Computed values

Within PBEsol, Cd1 Ga2 Se2 (R-3m) is found to have a hole effective mass (harmonic mean over directions) of 0.498 m0, an isotropic shear modulus μ (Hill approximation) of 9.61 GPa, a Young's modulus E in the Hill approximation of 25.22 GPa, a C11 of 68.91 GPa and a C12 of 17.85 GPa.
Within PBEsol, Ba2 Cd1 O3 (Immm) (remark: doubtful) is found to have a hole effective mass (harmonic mean over directions) of 0.952 m0.